First-principles data

With HSE06+BSE, we obtain for Na2CaCl4 (Cmmm) a binding energy of the lowest zero-momentum exciton of 1.033 eV, an energy of the lowest optically active exciton of 5.804 eV and a n_BSE(589 nm) of 1.746.

With HSE06+BSE, we obtain for CaO2 (Immm) a binding energy of the lowest zero-momentum exciton of 2.006 eV and a n_BSE(589 nm) of 1.817. Measurements on CaO2 (tetragonal, I4/mmm) find a refractive index of 1.895 (at 589 nm).

Calculations on monoclinic BaCO3 with HSE06+BSE yield a binding energy of the lowest zero-momentum exciton of 2.318 eV and a n_BSE(589 nm) of 1.754. In experiments on BaCO3 (Pnma), the refractive index is 1.6 (pigment).

Calculations on FrKF2 (R-3m, rhombohedral) (-3.6% biaxial strain in (0001), no Poisson relaxation) with HSE06+BSE yield a binding energy of the lowest zero-momentum exciton of 0.859 eV, an energy of the lowest optically active exciton of 6.430 eV and a n_BSE(589 nm) of 1.632.

Calculations on CaWO4 (P2/c, monoclinic) with G0W0+BSE yield a binding energy of the lowest zero-momentum exciton of 1.594 eV, an energy of the lowest optically active exciton of 4.940 eV and a n_BSE(589 nm) of 1.996. When CaWO4 (scheelite, I41/a) is measured, the refractive index is 1.92 (at 589 nm, mean index).

With G0W0+BSE, we obtain for KBrF2 (P63/mmc) a binding energy of the lowest zero-momentum exciton of 3.695 eV, an energy of the lowest optically active exciton of 5.660 eV and a n_BSE(589 nm) of 1.477.

Calculations on CaBi2HfO6 (R3, rhombohedral) (ε_biax = -1.2% in the (0001) plane) with G0W0+BSE yield a binding energy of the lowest zero-momentum exciton of 0.396 eV, an energy of the lowest optically active exciton of 4.174 eV and a n_BSE(589 nm) of 2.434.

Calculations on KHCl2 (R-3m, rhombohedral) with HSE06+BSE yield a binding energy of the lowest zero-momentum exciton of 1.458 eV, an energy of the lowest optically active exciton of 5.242 eV and a n_BSE(589 nm) of 1.654.